DFT results

Q: What does harmonic transition-state theory on RPBE//rev-vdW-DF2 give for the reaction chd* → cyclo[CH2CHCHCHCHCH]* + H* on Rh(111) precovered with 1.9 acac per nm² (1.57 nm² cell, acac: acetylacetonate, chd: 1,3-cyclohexadiene) (remark: may be too fast, as any rise to the separated fragments isn't counted)?
A: The log10 of the forward rate constant in s⁻¹ (200 °C) is 9.0, the log10 of the forward rate constant in s⁻¹ (300 °C) is 9.7 and the log10 of the forward rate constant in s⁻¹ (400 °C) is 10.3.